Computed values

1. Mg5BeS3Se3 (P3m1): PET-MAD-S 1.6 (machine-learned potential) bulk modulus 55 GPa
2. AlNi$_{2}$Sr$_{2}$ (Immm, orthorhombic): MACE-MPA-0 (machine-learned potential) bulk modulus 32 GPa
3. AlAu$_{4}$U (F$\bar{4}$3m, cubic): MACE-MPA-0 (machine-learned potential) bulk modulus 104 GPa
4. WTiV2O8 (Cm): PET-OMat-S (machine-learned potential) bulk modulus 156 GPa
5. K₂Hg₂STeSe (Cm): MACE-MPA-0 (machine-learned potential) bulk modulus 14 GPa
6. TaCo4Si5 (P4/mmm): PET-OMat-S (machine-learned potential) bulk modulus 198 GPa
7. Mo$_{2}$Ti$_{2}$N$_{3}$ (I4/mmm, tetragonal): PET-OMat-S (machine-learned potential) bulk modulus 271 GPa
8. CuY$_{3}$Se$_{6}$ (P$\bar{1}$, triclinic): PBEsol bulk modulus 52 GPa
9. CdSr$_{2}$Ba$_{3}$O$_{6}$ (C2, monoclinic): MACE-MPA-0+D3(BJ) (machine-learned potential) bulk modulus 70 GPa
10. Pd$_{2}$PtAl$_{5}$ (I4/mmm, tetragonal): PBEsol bulk modulus 151 GPa
11. In$_{5}$P$_{2}$As$_{2}$Sb (C2, monoclinic): r2SCAN bulk modulus 58 GPa
12. Be$_{2}$Ge$_{2}$P$_{3}$Bi (C2, monoclinic): r2SCAN bulk modulus 77 GPa